Calculated properties

Bi₂InO₄Sc₃ (Amm2) / PBEsol (remark: doubtful: the cell and its end members may not have kept one structure) / energy of mixing ΔE_mix (reference states: Sc₂BiO₂ and In₂BiO₂, both in space group I4/mmm): -7.059 meV atom⁻¹